Computed values

self-diffusion of aluminum along the Σ5 (310)[001] symmetric tilt boundary in fcc aluminum by r2SCAN (remark: this method missed its lab check) => vacancy migration barrier along [001] (Al vacancy) 0.38 eV, vacancy migration barrier along [1-30] (Al vacancy) 0.49 eV, self-interstitial migration barrier along [001] (Al) 0.22 eV, self-interstitial migration barrier along [1-30] (Al) 0.55 eV